First-principles data

Formula, Case, Method, Result
wurtzite GaN, "Mn on the Ga site paired with As on the N site, charge +2, spin 1, about C3v symmetry, nucleus: N with 1 Mn at 1.81 Å and 3 Ga at 2.01 to 2.03 Å, 1.81 Å from the atom with the most spin, mean of 3 alike", PBEsol on HSE06 geometries, a_iso(¹⁴N) -1.85 MHz; ¹⁴N dipolar HFCC A_dip (A∥ = A_iso + 2A_dip) -1.15 MHz; e²Qq/h (¹⁴N) 0.26 MHz; spin density integrated over the atom's Voronoi cell 0.004 electrons
wurtzite AlN, "Al monovacancy paired with S on the N site, charge 0, spin 1, about Cs symmetry, nucleus: N with 3 Al at 1.88 to 1.89 Å, with the most spin, mean of 2 alike", hybrid DFT (HSE06), a_iso(¹⁴N) 15.1 MHz; ¹⁴N dipolar HFCC A_dip (A∥ = A_iso + 2A_dip) 18.7 MHz; e²Qq/h (¹⁴N) 5.45 MHz; EFG asymmetry parameter η 0.04; spin density integrated over the atom's Voronoi cell 0.824 electrons; PAW-sphere s spin population of the atom 0.021 electrons
c-BN, "Si on the B site paired with Si on the B site, charge +1, spin 1/2, about C2v symmetry, nucleus: N with 4 B at 1.53 to 1.57 Å, 3.92 Å from the atom with the most spin, mean of 2 alike", hybrid DFT (HSE06), a_iso(¹⁴N) 6.81 MHz; ¹⁴N dipolar HFCC A_dip (A∥ = A_iso + 2A_dip) 0.31 MHz; e²Qq/h (¹⁴N) -0.27 MHz; EFG asymmetry parameter η 0.49; spin density integrated over the atom's Voronoi cell 0.006 electrons; PAW-sphere s spin population of the atom 0.002 electrons